Simulation summary

optB86b-vdW on r²SCAN geometries predicts that a substitutional Si impurity at the B site in titanium diboride (TiB2) (P6/mmm, No. 191) (remark: not checked against measurements; may not be converged with the cell's size) has a heat of solution of silicon (references: bulk Si and bulk B) of 3.07 eV.

r²SCAN+rVV10 on r²SCAN geometries predicts that an extra Rh atom in amorphous Al2O3 (charge +1, Fermi level at mid-gap, mean over cells' lowest sites) (remark: not checked against measurements; a learned potential made the glass) has an incorporation energy with respect to bulk Rh of 2.81 eV and a formation energy with μ_Rh set to the energy of an isolated Rh atom of -2.97 eV.

RPBE on r²SCAN geometries gives interstitial Ru in Ta4N3 (I4/mmm, No. 139) (ordered alloy) (remark: not checked against measurements) an E_sol(Ru) vs. bulk Ru of 5.71 eV.

DD-PBE0 on r²SCAN geometries predicts that an extra Rb atom in fluorosilicate glass (SiOF) with 7% F (charge +1, Fermi level at mid-gap, mean over cells' lowest sites) (remark: not checked against measurements; the glass is a bond-switching model) has a formation energy with μ_Rb set to the energy of an isolated Rb atom of -3.93 eV.

r2SCAN meta-GGA gives an added Cu atom in a-CaMgSi2O6 (defect charge 0, energetically preferred site of each cell, arithmetic mean over cells) (remark: not checked against measurements; a learned potential made the glass) an incorporation energy with respect to bulk Cu of 2.88 eV and a formation energy with μ_Cu set to the energy of an isolated Cu atom of -1.02 eV.

PBEsol on rescaled r²SCAN geometries predicts that S trapped at a vacancy in W (Im-3m) (S next to 9 W, including the vacancy's formation, S taken from H2S with release of H2) (remark: not checked against measurements) has a heat of solution without zero-point correction of 2.20 eV and a solution energy E_sol with r²SCAN ZPE of 2.10 eV.

optB86b-vdW on r²SCAN geometries predicts that a substitutional Au impurity at the Ti site in titanium monocarbide (TiC) (Fm-3m, No. 225) (rich limits from the elemental reference phases or the onset of spontaneous vacancy formation, neglecting secondary compound phases) (remark: not checked against measurements) has a heat of solution of bulk gold at the Ti-rich limit of 5.92 eV and a heat of solution of bulk gold at the C-rich limit of 5.06 eV.

r2SCAN meta-GGA predicts that interstitial O in osmium (Os) (P63/mmc, No. 194) (preferred site, O with 4 Os nearest neighbors, H2O as O source and H2 as by-product) (remark: this method missed its lab check on heats of solution) has a heat of solution without zero-point correction of 5.02 eV and a ZPE-corrected solution energy of 4.85 eV.

r²SCAN on r²SCAN+rVV10 geometries gives one CH4 molecule in Si27C18O45H54 model of organosilicate glass (SiCOH) with a methyl-to-silicon ratio of 2:3 (min.-energy site, 1 cell, d(center–nearest atom) = 2.85 Å in pristine glass, min. contact d(H···H) = 2.64 Å) (remark: not checked against measurements; the glass is a bond-switching model) a binding energy of the dissolved species in the host (free gas as zero, negative if bound) of -0.09 eV.

r²SCAN+rVV10 gives one H2O molecule in phosphosilicate glass with one P to eight Si (modelled as Si32P4O74) (at one cell's lowest site, centred 2.16 Å from the nearest atom of the undisturbed glass, closest contact H to O 1.70 Å) (remark: not checked against measurements; the glass is a bond-switching model) a binding energy of the dissolved species in the host (free gas as zero, negative if bound) of -0.60 eV and a ZPE correction to E_sol of 0.15 eV.

PBEsol on r²SCAN geometries predicts that an added Mg atom in a-GeO2 (defect charge 0, energetically preferred site of each cell, arithmetic mean over cells) (remark: not checked against measurements; a learned potential made the glass) has an incorporation energy with respect to bulk Mg of -3.07 eV and a formation energy with μ_Mg set to the energy of an isolated Mg atom of -4.79 eV.

PBEsol on r²SCAN geometries predicts that an extra Al atom in amorphous Ni50Zr50 (relaxed from the largest voids, mean over sites) (remark: not checked against measurements; a learned potential made the glass) has an incorporation energy with respect to bulk Al of -0.60 eV and a saddle-point solution energy of the lowest-barrier hop vs. bulk Al of 0.42 eV.